Calculated properties

Ag<sub>2</sub>Mg(CO<sub>3</sub>)<sub>2</sub> in C2/m, no. 12 was studied in DFT-r2SCAN, where its electron mass (along b) equals 0.41 m_e, its electron mass (at 10° from a) equals 0.50 m_e and its electron mass (at 10° from the normal to the ab plane) equals 0.76 m_e.
Within DFT-r2SCAN, LiCoTiSe3 in P21/m is found to have an electron mass (along b) of 0.57 m_e, an electron mass (along a) of 2.5 m_e and an electron mass (normal to the ab plane) of 6.0 m_e.
Na<sub>2</sub>InNpCl<sub>8</sub> in P-1, no. 2 was studied in r2SCAN+rVV10, where its electron mass (at 5° from c) equals 0.46 m_e, its electron mass (at 7° from [110]) equals 0.72 m_e and its electron mass (at 2° from [1−10]) equals 1.7 m_e.
La2UPuN6 in P21/c was studied in DFT-r2SCAN, where its electron mass (at 13° from the normal to the bc plane) equals 2.4 m_e, its electron mass (along b) equals 4.3 m_e and its electron mass (at 13° from c) equals 8.9 m_e.
KInCr<sub>2</sub>O<sub>8</sub> in R-3, no. 148 was studied in DFT-r2SCAN, where its electron mass (in the ab plane) equals 2.1 m_e.
Within r2SCAN+rVV10, LiCePo<sub>2</sub> in R-3m, no. 166 is found to have an electron mass (in the ab plane) of 11 m_e and an electron mass (along c) of 21 m_e.
SrBePaN<sub>3</sub> in P2<sub>1</sub>/m, no. 11 was studied in DFT-r2SCAN, where its electron mass (along b) equals 1.4 m_e, its electron mass (at 10° from [10−1]) equals 2.3 m_e and its electron mass (at 8° from [101]) equals 9.2 m_e.
Cs<sub>2</sub>Pd<sub>3</sub>Po<sub>4</sub> in Fmmm, no. 69 was studied in r2SCAN+rVV10, where its electron mass (along c) equals 0.36 m_e, its electron mass (along a) equals 0.52 m_e and its electron mass (along b) equals 1.1 m_e.
Within r2SCAN+rVV10, LiPaBr<sub>4</sub> in C2/m, no. 12 is found to have an electron mass (along c) of 0.95 m_e and an electron mass (along b) of 1.5 m_e.
K<sub>3</sub>ScBr<sub>6</sub> in P2<sub>1</sub>/c, no. 14 was studied in r2SCAN+rVV10, where its electron mass (along b) equals 9.6 m_e, its electron mass (at 24° from [101]) equals 11 m_e and its electron mass (at 12° from [10−1]) equals 16 m_e.
Within DFT-r2SCAN, CsKTcO<sub>4</sub> in P2<sub>1</sub>/m, no. 11 is found to have an electron mass (along b) of 3.7 m_e, an electron mass (at 4° from a) of 4.6 m_e and an electron mass (at 4° from the normal to the ab plane) of 25 m_e.
Rb<sub>2</sub>NbI<sub>6</sub> in C2/m, no. 12 was studied in r2SCAN+rVV10, where its electron mass (at 14° from the normal to the bc plane) equals 3.0 m_e, its electron mass (at 14° from c) equals 4.4 m_e and its electron mass (along b) equals 4.6 m_e.
K2Cr3Cl2F6 in P21/c was studied in r2SCAN+U, where its electron mass (along c) equals 1.8 m_e and its electron mass (along b) equals 45 m_e.
ZnBr<sub>2</sub>·2H<sub>2</sub>O in Immm, no. 71 was studied in r2SCAN+rVV10, where its electron mass (along a) equals 0.36 m_e, its electron mass (along b) equals 0.38 m_e and its electron mass (along c) equals 0.39 m_e.
Within r2SCAN+U, RbTl2MoF6 in P21/c is found to have an electron mass (normal to the ab plane) of 0.43 m_e, an electron mass (along a) of 0.65 m_e and an electron mass (along b) of 0.72 m_e.
InF<sub>4</sub> in C2/m, no. 12 was studied in r2SCAN+rVV10, where its electron mass (along [10−1]) equals 2.0 m_e, its electron mass (along b) equals 6.4 m_e and its electron mass (at 3° from [101]) equals 13 m_e.
Hg(OH)F in P2<sub>1</sub>2<sub>1</sub>2<sub>1</sub>, no. 19 was studied in DFT-r2SCAN, where its electron mass (along c) equals 0.43 m_e, its electron mass (along a) equals 0.61 m_e and its electron mass (along b) equals 0.78 m_e.
Within r2SCAN+rVV10, SrTeSe<sub>2</sub> in Pmn2<sub>1</sub>, no. 31 is found to have an electron mass (along c) of 0.44 m_e, an electron mass (along a) of 0.50 m_e and an electron mass (along b) of 0.72 m_e.
Within r2SCAN+U, Th2S3-type Ti<sub>2</sub>O<sub>3</sub> is found to have an electron mass (along c) of 2.0 m_e, an electron mass (along b) of 3.3 m_e and an electron mass (along a) of 9.2 m_e.
Within r2SCAN+U, LiAc<sub>2</sub>MoO<sub>6</sub> in P2<sub>1</sub>/c, no. 14 is found to have an electron mass (along b) of 1.8 m_e, an electron mass (at 8° from [10−1]) of 5.1 m_e and an electron mass (at 27° from the normal to the bc plane) of 11 m_e.
Cs<sub>2</sub>KInI<sub>4</sub> in P2/m, no. 10 was studied in r2SCAN+rVV10, where its electron mass (along b) equals 0.34 m_e, its electron mass (at 15° from the normal to the bc plane) equals 0.67 m_e and its electron mass (at 15° from c) equals 2.2 m_e.
BiMg2CrO6 in Cmcm was studied in r2SCAN+U, where its electron mass (along c) equals 1.3 m_e, its electron mass (along b) equals 3.4 m_e and its electron mass (along a) equals 6.9 m_e.
Within DFT-r2SCAN, Cs<sub>2</sub>PbZnO<sub>4</sub> in I-4, no. 82 is found to have an electron mass (in the ab plane) of 0.46 m_e and an electron mass (along c) of 0.41 m_e.
Cs<sub>2</sub>NaTlI<sub>4</sub> in P2/m, no. 10 was studied in r2SCAN+rVV10, where its electron mass (along b) equals 0.38 m_e, its electron mass (at 6° from a) equals 0.55 m_e and its electron mass (at 6° from the normal to the ab plane) equals 1.7 m_e.
LiYSiO<sub>4</sub> in Pnma, no. 62 was studied in DFT-r2SCAN, where its electron mass (along a) equals 0.59 m_e, its electron mass (along b) equals 0.62 m_e and its electron mass (along c) equals 0.63 m_e.
SrZr<sub>4</sub>(PO<sub>4</sub>)<sub>6</sub> in R-3, no. 148 was studied in DFT-r2SCAN, where its electron mass (in the ab plane) equals 34 m_e and its electron mass (along c) equals 6.2 m_e.
Within r2SCAN+rVV10, Cs<sub>2</sub>Ag<sub>2</sub>NpTe<sub>4</sub> in C2/m, no. 12 is found to have an electron mass (at 3° from a) of 2.1 m_e, an electron mass (along b) of 4.4 m_e and an electron mass (at 3° from the normal to the ab plane) of 8.8 m_e.
Within DFT-r2SCAN, NaTa(AsO<sub>4</sub>)<sub>2</sub> in C2/m, no. 12 is found to have an electron mass (along b) of 0.55 m_e and an electron mass (along a) of 0.90 m_e.
Within DFT-r2SCAN, RbAg(SO<sub>4</sub>)<sub>2</sub> in P-1, no. 2 is found to have an electron mass (at 16° from a) of 8.8 m_e and an electron mass (at 18° from c) of 24 m_e.
Within r2SCAN+U, Li<sub>2</sub>NiGaO<sub>4</sub> in P2/m, no. 10 is found to have an electron mass (at 3° from [101]) of 1.7 m_e, an electron mass (at 2° from [10−1]) of 3.4 m_e and an electron mass (along b) of 3.5 m_e.
Within r2SCAN+U, CaLaFeSnO<sub>6</sub> in Pc, no. 7 is found to have an electron mass (at 4° from the normal to the ab plane) of 41 m_e.
TbTmS<sub>2</sub>Cl<sub>2</sub> in Pmm2, no. 25 was studied in r2SCAN+rVV10, where its electron mass (along a) equals 0.64 m_e, its electron mass (along c) equals 0.89 m_e and its electron mass (along b) equals 1.5 m_e.